* antipolar Pbca phase of Hf0.5Zr0.5O2 with Sc substituted on 6.25% of the cation sites and 1.56% of the O sites vacant for charge compensation, clamped to the polar phase's (111) plane at +2% biaxial strain, in its own lowest orientation, one quasi-random Hf15Zr15Sc2O63 cell: r²SCAN+rVV10 effective coordination number of Sc 6.3, mean bond length of Sc 2.158 Å, effective coordination number of Hf 6.7, mean bond length of Hf 2.144 Å, effective coordination number of Zr 6.7, mean bond length of Zr 2.158 Å
* tetragonal (P42/nmc) HfO2 doped with Sc on 6.25% of the cation sites, with compensating vacancies on 1.56% and uncompensated vacancies on 1.56% of the O sites, stress-free, one quasi-random Hf30Sc2O62 cell: r²SCAN+rVV10 (remark: the tetragonal cell is distorted, and is tetragonal only on average) effective coordination number of Sc 5.7, mean bond length of Sc 2.171 Å, effective coordination number of Hf 6.5, mean bond length of Hf 2.129 Å, effective coordination number of O 3.4, mean bond length of O 2.132 Å
* polar orthorhombic (Pca21) HfO2 with Sc on 6.25% of the cation sites and compensating vacancies on 1.56% of the O sites, (111) film at -1% biaxial strain, one quasi-random Hf30Sc2O63 cell: r²SCAN+rVV10 effective coordination number of Sc 6.3, mean bond length of Sc 2.129 Å, effective coordination number of Hf 6.7, mean bond length of Hf 2.122 Å, effective coordination number of O 3.4, mean bond length of O 2.121 Å
* polar orthorhombic (Pca21) Hf0.5Zr0.5O2 with Sc on 12.5% of the cation sites and compensating vacancies on 3.12% of the O sites, (111) film at -2% biaxial strain, one quasi-random Hf14Zr14Sc4O62 cell: r²SCAN+rVV10 (remark: the polar phase is strongly distorted) effective coordination number of Sc 6.3, mean bond length of Sc 2.132 Å, effective coordination number of Hf 6.6, mean bond length of Hf 2.114 Å, effective coordination number of Zr 6.6, mean bond length of Zr 2.137 Å
* anatase TiO2 co-doped with 2 Sc and 1 W on Ti sites per 16 formula units, lowest arrangement found, stress-free, space group P-4m2: r²SCAN+rVV10 (remark: not checked against measurements; functionals give different space groups) effective coordination number of Sc 5.9, largest displacement of Sc from its ideal site 0.02 Å, mean bond length of W 1.899 Å, shortest bond of W 1.867 Å, effective coordination number of W 5.8, largest displacement of W from its ideal site 0.00 Å
* antipolar orthorhombic (Pbca) Hf0.5Zr0.5O2 with Al on 6.25% of the cation sites, Sc on 6.25% of the cation sites and compensating vacancies on 3.12% of the O sites, stress-free, one quasi-random Hf14Zr14Al2Sc2O62 cell: r²SCAN+rVV10 effective coordination number of Sc 6.0, mean bond length of Sc 2.142 Å, effective coordination number of O 3.3, mean bond length of O 2.112 Å
* cation-codoped polar orthorhombic Hf0.5Zr0.5O2 containing Sc (3.12% of cation sites) and Ta (3.12% of cation sites), stress-free, one quasi-random Hf15Zr15ScTaO64 cell: r²SCAN+rVV10 effective coordination number of Sc 6.7, mean bond length of Sc 2.160 Å, effective coordination number of Hf 6.8, mean bond length of Hf 2.132 Å, effective coordination number of Zr 6.8, mean bond length of Zr 2.144 Å
* scandium- and fluorine-doped tetragonal HfO2 (space group P42/nmc) with Sc on 12.5% of the cation sites and F on 6.25% of the anion sites, stress-free, one quasi-random Hf28Sc4O60F4 cell: r²SCAN+rVV10 (remark: the tetragonal cell is distorted, and is tetragonal only on average) effective coordination number of Sc 6.6, mean bond length of Sc 2.132 Å, effective coordination number of Hf 6.7, mean bond length of Hf 2.136 Å, effective coordination number of O 3.4, mean bond length of O 2.133 Å